{"formula": "Cs3La2DyTe6", "sg": "C2/m", "xc": "r2SCAN+rVV10", "me*[010] [m_0]": 0.49, "me* at 2° from a [m_0]": 0.50, "electron effective mass along a direction 2° from the reciprocal axis c* [m_0]": 0.63}
{"formula": "Br1 Rh1 S1", "sg": "C2/m, monoclinic", "xc": "r2SCAN+rVV10", "conduction-band mass along the layers [m_0]": 0.36, "DOS effective mass md* of the conduction band [m_0]": 0.64, "conduction band effective density of states Nc at 300 K [cm^-3]": 1.3e+19, "gap to the next-higher conduction band [eV]": 0.70, "effective mass of a hole (m*h) [m_0]": 1.6, "in-plane mh* [m_0]": 1.6}